First-principles data

formula & system & theory & remark & result \\
\hline
Zr(NEtMe)4 adsorbed on bare wurtzite ZnO(10-10) & not dissociated, surface concentration 0.54E14 cm-2 & rev-vdW-DF2//r²SCAN+rVV10 & not checked against measurements & ΔE_ads (negative means binding) -3.31 eV \\
Ru(CO)4 adsorbed on the Ru/Si-terminated (110) facet of RuSi with CsCl-type structure at an I precoverage of 4.1 per nm² & lateral cell area: 0.97 nm² & rev-vdW-DF2 & this method missed its lab check on clean surfaces & binding energy to the surface (negative if bound) -2.33 eV \\
CH4 adsorbed on bare NiO(100) & coverage 0.73 per nm², intact & r²SCAN+rVV10 & not checked against measurements; no Hubbard U & ΔE_ads (negative means binding) -0.26 eV \\
SiH2(NHtBu)2 adsorbed on α-cristobalite SiO2(101) with 4.9 F per nm² & not dissociated, surface concentration 0.61E14 cm-2 & RPBE-D3//r²SCAN+rVV10 & not checked against measurements & ΔE_ads (negative means binding) -0.54 eV \\
SiH2I2 adsorbed on bare rutile TiO2(110) & coverage 0.87 per nm², intact & ωB97M-V//r²SCAN+rVV10 & not checked against measurements; depends on the slab's thickness; at best metastable, as a reacted form is lower in r2SCAN+rVV10 & ΔE_ads (negative means binding) -1.01 eV \\
MoO2I2 adsorbed on Mo(321) with an Si precoverage of 5.4 nm⁻² & lateral cell area: 1.11 nm² & optB88-vdW//rev-vdW-DF2 & the same calculation in rev-vdW-DF2 missed its lab check on clean surfaces; it may split as it lands & binding energy to the surface (negative if bound) -4.43 eV \\
HCl on the Al/Ru-terminated (110) surface of RuAl & - & r²SCAN+rVV10//rev-vdW-DF2 & the same calculation in rev-vdW-DF2 missed its lab check; the slab's lower magnetic state isn't used & binding energy to the surface (negative if bound) -0.50 eV \\
Al(CH3)3 adsorbed on Al-terminated Al3Ti(110) precovered with 10.0 Cl per nm² & 1.4 nm² cell & RPBE//rev-vdW-DF2 & the same calculation in rev-vdW-DF2 missed its lab check on clean surfaces; the surface itself rearranges; the layer has a lower arrangement that the search missed; may include a further rebuilding of the surface & binding energy to the surface (negative if bound) 0.19 eV \\
SiHCl3* on acac-precovered NiSi(111) (mixed Ni–Si termination, 1.9 acac ligands/nm²) & 1.54 nm² cell, acac: acetylacetonate & optB88-vdW//rev-vdW-DF2 & the same calculation in rev-vdW-DF2 missed its lab check on clean surfaces & binding energy to the surface (negative if bound) -0.65 eV \\
RuCp2 adsorbed on bare β-Si3N4(10-10) & coverage 0.76 per nm², intact & RPBE-D3//r²SCAN+rVV10 & not checked against measurements & ΔE_ads (negative means binding) -1.88 eV \\
O2 on fluorinated r-GeO2(110) with terminal and bridging F densities of 5.6 and 5.6 nm⁻² & not dissociated, surface concentration 0.93E14 cm-2 & rev-vdW-DF2//r²SCAN+rVV10 & not checked against measurements; depends on the slab's thickness & ΔE_ads (negative means binding) -0.10 eV \\
SiMe3Cl adsorbed on diamond(111), with one H on each top C atom & not dissociated, surface concentration 1.14E14 cm-2 & rev-vdW-DF2//r²SCAN+rVV10 & not checked against measurements & ΔE_ads (negative means binding) -0.31 eV \\
Sn(NMe2)4 adsorbed on hydroxylated β-Ga2O3(010), with 5.8 terminal OH and 5.8 bridging OH per nm² & not dissociated, surface concentration 0.73E14 cm-2 & r²SCAN+rVV10 & not checked against measurements & ΔE_ads (negative means binding) -1.63 eV \\
GaMe3 adsorbed on GaN(0001), with three F for every four top Ga atoms & not dissociated, surface concentration 0.95E14 cm-2 & HSE06-D3//r²SCAN+rVV10 & not checked against measurements; the slab has an unscreened polarization field; at best metastable, as a reacted form is lower in r2SCAN+rVV10; a bond of the surface opens & ΔE_ads (negative means binding) -2.34 eV \\
SiH2I2 on Co/Si-terminated CoSi(100) with 20.5 preadsorbed Co atoms/nm² & lateral cell area: 1.17 nm² & optB88-vdW//rev-vdW-DF2 & the same calculation in rev-vdW-DF2 missed its lab check on clean surfaces; an adsorbed state may be short-lived; it may split as it lands & binding energy to the surface (negative if bound) -1.46 eV \\
CoCp(CO)2 on the adsorbate-free Cu(100) surface & not dissociated, surface concentration 0.99E14 cm-2 & rev-vdW-DF2 & the same calculation in r2SCAN+rVV10 missed its lab check; partly dissociated, with a bond stretched by over 18% & ΔE_ads (negative means binding) -1.48 eV \\
Ti(N(CH3)2)2Cl2 adsorbed on Si/Ti-terminated C54-TiSi2(131) (axes a < b < c) & - & optB88-vdW//rev-vdW-DF2 & the same calculation in rev-vdW-DF2 missed its lab check & binding energy to the surface (negative if bound) -3.34 eV; formation energy (reference states: Ti(s), CH4(g), NH3(g), HCl(g), H2(g)) -3.60 eV \\
I atom adsorbed on Rh(111) at a Cl precoverage of 7.0 nm⁻² & lateral cell area: 1.01 nm² & rev-vdW-DF2 & this method missed its lab check on clean surfaces & binding energy to the surface (negative if bound) -2.17 eV; coverage-induced change in adsorption energy from the clean surface (positive if weaker) 1.23 eV \\
atomic N adsorbed on chlorinated α-Al2O3(0001), with 5.1 terminal Cl and 5.1 bridging OH per nm² & θ = 0.73 nm⁻² & r²SCAN+rVV10 in VASP & not checked against measurements; at best metastable, as a reacted form is lower in r2SCAN+rVV10 & ΔE_ads (negative means binding) -0.08 eV; binding energy relative to ½ N2 (negative = more stable than ½ N2) 4.70 eV \\
H2 adsorbed on the CH3-precovered (8.9 nm⁻²), Al/Rh-terminated RhAl(110) surface & lateral cell area: 1.01 nm² & optB88-vdW//rev-vdW-DF2 & the same calculation in rev-vdW-DF2 missed its lab check on clean surfaces & binding energy to the surface (negative if bound) -0.08 eV \\
SiF4/m-HfO2(001) (clean surface) & not dissociated, surface concentration 0.95E14 cm-2 & HSE06-D3//r²SCAN+rVV10 & not checked against measurements; the surface is metastable, as it has a lower form; at best metastable, as a reacted form is lower in r2SCAN+rVV10; a bond of the surface opens & ΔE_ads (negative means binding) -2.51 eV \\
HBr adsorbed on AlN(10-10), with one OH on each top Al and one H on each top N & coverage 1.08 per nm², intact & rev-vdW-DF2//r²SCAN+rVV10 & not checked against measurements; the surface is metastable, as it has a lower form; at best metastable, as a reacted form is lower in r2SCAN+rVV10 & ΔE_ads (negative means binding) -0.22 eV \\
atomic N adsorbed on fluorinated bixbyite Y2O3(111), with 9.3 F per nm² & θ = 0.52 nm⁻² & ωB97M-V//r²SCAN+rVV10 & not checked against measurements; one of several forms of this termination; a bond of the surface opens & ΔE_ads (negative means binding) -1.47 eV; binding energy relative to ½ N2 (negative = more stable than ½ N2) 3.54 eV \\
SiH2I2 adsorbed on Si-terminated IrSi(011) (b < a < c) precovered with 19.1 Ir nm⁻² & lateral cell area: 1.57 nm² & rev-vdW-DF2 & this method missed its lab check on clean surfaces; it may split as it lands & binding energy to the surface (negative if bound) -1.61 eV \\